Simulation summary

clean GaN(10-10), surface Ga atom (bonded to 3 N, and to C of the adsorbate; 0.2 Å above the adsorbate-free surface's top heavy atom) beside reacted SiHMe3 (split into C2H7Si (on N) and CH3 (on Ga)), coverage 1.01 per nm² by HSE06 ΔSCF on r2SCAN+rVV10 geometries (remark: its lab check passed, but had no case like this; its calibration, in a metal, may not carry over; other products may be lower) => Ga 2p3/2 core-level binding energy (CLBE, from the surface's pre-adsorption vacuum level, aligned to one measured peak) 1121.83 eV
clean β-Ga2O3(010) slab, surface Ga atom (bonded to 3 O, and to F of the adsorbate; 0.1 Å below the adsorbate-free surface's top heavy atom; Ga-O 1.76 to 1.87 Å, Ga-adsorbate F 1.97 Å) beside reacted HF (split into F (on Ga) and H (on O)), coverage 0.73 per nm² by HSE06 ΔSCF on r2SCAN+rVV10 geometries (remark: its lab check passed, but had no case like this; the surface is metastable, as it has a lower form; its calibration, in a metal, may not carry over; other products may be lower) => Ga 2p3/2 core-level binding energy (CLBE, from the surface's pre-adsorption vacuum level, aligned to one measured peak) 1123.49 eV